DFT results

rev-vdW-DF2 gives the band of the bend of OH bonded to Si (the higher in wavenumber of 2 such; one mode per cell) at the reacting site before the step O-H* + HfCl4 → O-HfCl3* + HCl on amorphous SiO₂ with a surface OH density of 4.1 nm⁻² (simulation cell of 1.5 nm²) (remark: such values missed their lab check in r2SCAN+rVV10; one small patch, and a learned potential made the glass) a harmonic wavenumber of 1076 cm-1.